a-In-Ga-O (cation ratio In:Ga = 1:2), Ga atom (bonded to 5 O; 3.40 Å from the defect) at an O vacancy (charge 0; the missing O was bonded to 2 In and 1 Ga; nearest metals Ga at 1.6 Å, In at 1.7 Å, In at 2.7 Å, In at 2.9 Å and Ga at 3.4 Å) by LAK on r²SCAN geometries (remark: such values missed their lab check; a learned potential made the glass) => ⁷¹Ga NMR quadrupolar coupling parameter C_Q 16.7 MHz